{"compound": "Sc4Hf3O12", "space_group": "P-1", "method": "r2SCAN", "stabilization energy due to electron self-trapping [eV]": 0.48, "electron polaron level depth (E_CBM − ε_pol) [eV]": 1.43, "depth of the small electron polaron state localised on scandium [eV]": 1.43}
{"compound": "triclinic magnesium pyrovanadate", "method": "r2SCAN", "stabilization energy due to electron self-trapping [eV]": 0.83, "electron polaron level depth (E_CBM − ε_pol) [eV]": 1.78, "small electron polaron binding energy on a metal or metalloid site [eV]": 0.83}
{"compound": "Ca2Bi2O7", "space_group": "Pnma", "method": "r2SCAN", "remark": "no self-trapped carrier was found", "stabilization energy due to electron self-trapping [eV]": 0.00}
{"compound": "LaTiClF6", "space_group": "P63/mmc", "method": "r2SCAN", "stabilization energy due to electron self-trapping [eV]": 1.22, "electron polaron level depth (E_CBM − ε_pol) [eV]": 2.49, "small electron polaron binding energy on a metal or metalloid site [eV]": 1.22}
{"compound": "bismuth tetroxide", "space_group": "Pna21", "method": "r2SCAN", "stabilization energy due to electron self-trapping [eV]": 0.09, "electron polaron level depth (E_CBM − ε_pol) [eV]": 0.66}
{"compound": "Sr2CeZrO6", "space_group": "P21/c", "method": "r2SCAN", "stabilization energy due to electron self-trapping [eV]": 0.84, "electron polaron level depth (E_CBM − ε_pol) [eV]": 1.62, "small electron polaron binding energy on a metal or metalloid site [eV]": 0.84}
{"compound": "NbSbO5", "space_group": "Cc", "method": "r2SCAN+rVV10", "stabilization energy due to electron self-trapping [eV]": 0.31, "electron polaron level depth (E_CBM − ε_pol) [eV]": 1.01}
{"compound": "Bi2Si3O9", "space_group": "P63/m", "method": "r2SCAN", "stabilization energy due to electron self-trapping [eV]": 0.44, "electron polaron level depth (E_CBM − ε_pol) [eV]": 1.70, "small electron polaron binding energy on a metal or metalloid site [eV]": 0.44}